Simulation summary

marcasite FeTe2, uniaxial [010] strain of -2% / PBE / elastic strain energy 5.893 meV per atom / uniaxial stress (+ tensile, − compressive) -4.477 GPa
BaTe2 (space group I4/mcm, No. 140), biaxially strained by +2% in the (001) plane / r²SCAN / theoretical energy band gap 0.83 eV
CaPbF4 (space group R-3m, No. 166), biaxially strained by +2% in the (0001) plane / PBEsol / a-axis lattice constant 4.091 Å / unit cell dimension c 19.23 Å / crystallographic density Dx 5.776 g/cm3 / average nearest-neighbor distance 2.392 Å / minimum distance from Ca to its nearest neighbors 2.304 Å / longest Ca–X distance (X = first-shell neighbor) 2.457 Å
InGa3Se4 (space group P3m1, No. 156) / r2SCAN+D3(BJ) (remark: doubtful: it includes the strain energy of another functional's geometry) / formation enthalpy -0.65 eV/atom